Calculated properties

Q: What does r2SCAN+rVV10 give for an O atom (bonded to 2 Ta of the surface) of adsorbed atomic O on distorted form of the adsorbate-free c-TaN(100) surface (coverage 0.65 per nm²) (remark: the thin slab distorts; the surface is metastable, as it has a lower form; a lower magnetic state wasn't used; a bond of the surface opens)?
A: The bond length O-Ta (to the surface) is 1.94 Å and the height above the adsorbate-free surface's top heavy atom is 1.4 Å.